First-principles data

We ran DFT (r2SCAN) on the (110) surface plane of V9Mo2 (C2/m) (4.0 Å thin film) and found that its near-Fermi-level density of states (DOS, window half-width ≈ 0.2 eV) is 1.010 states/eV per atom.

We ran DFT (r2SCAN) on a film with its surfaces parallel to the (100) planes of CaAgCuSi2 (thickness ~8 Å, Pd replacing the outermost Ag atoms) and found that its near-Fermi-level density of states (DOS, window half-width ≈ 0.2 eV) is 0.479 states/eV per atom.

We ran DFT (r2SCAN) on the (110) surface of RuO2 (P42/mnm) (15.8 Å film) and found that its near-Fermi-level density of states (DOS, window half-width ≈ 0.2 eV) is 0.565 states/eV per atom.

When the (100) surface plane of Ti2NbVO8 (Imm2) (9.8 Å thin film) is calculated with hybrid DFT (HSE06), the near-Fermi-level density of states (DOS, window half-width ≈ 0.2 eV) is 0.100 states/eV per atom, the spin polarization ratio near the Fermi energy is 99.99 % and the largest local spin magnetic moment μ_spin is 1.990 μ_B.

When the (010) surface plane of Nb3Mo2Ru (Cmmm) (6.7 Å thin film) is calculated with DFT-PBEsol, the near-Fermi-level density of states (DOS, window half-width ≈ 0.2 eV) is 1.034 states/eV per atom.

When Sc4FeZn3 (P4/mmm) is calculated with DFT-PBEsol, the near-Fermi-level density of states (DOS, window half-width ≈ 0.2 eV) is 0.783 states/eV per atom, the G_Hill is 43.64 GPa, the VRH Young's modulus is 113.1 GPa, the elastic stiffness coefficient c11 is 141.6 GPa, the elastic stiffness coefficient c12 is 64.52 GPa and the elastic stiffness coefficient c13 is 76.64 GPa.

When InAuSb2 (P3m1) is calculated with DFT-PBEsol, the near-Fermi-level density of states (DOS, window half-width ≈ 0.2 eV) is 0.533 states/eV per atom and the Fermi velocity averaged over the Fermi surface is 6.498 10⁵ m/s.

We ran r2SCAN+SOC on MoPt2 (Immm) and found that its near-Fermi-level density of states (DOS, window half-width ≈ 0.2 eV) is 0.607 states/eV per atom and its Fermi velocity averaged over the Fermi surface is 5.072 10⁵ m/s.

We ran TM on TaMoSi2C4 (P3m1) and found that its near-Fermi-level density of states (DOS, window half-width ≈ 0.2 eV) is 0.406 states/eV per atom.

When a (001) film of YAuSi (about 12 Å thick (on the ordered crystal's own axes), with Gd for the outermost Y) is calculated with DFT (r2SCAN), the near-Fermi-level density of states (DOS, window half-width ≈ 0.2 eV) is 0.423 states/eV per atom, the spin polarization ratio near the Fermi energy is 28.68 % and the largest local spin magnetic moment μ_spin is 6.905 μ_B.

When the (010) surface plane of MgRh2Zn3 (P21/m) (6.0 Å thin film) is calculated with DFT-PBEsol, the near-Fermi-level density of states (DOS, window half-width ≈ 0.2 eV) is 0.430 states/eV per atom.

We ran rMS-RPBEl on the (11-20) surface of ScSe (P-6m2) (16.3 Å film) and found that its near-Fermi-level density of states (DOS, window half-width ≈ 0.2 eV) is 0.943 states/eV per atom.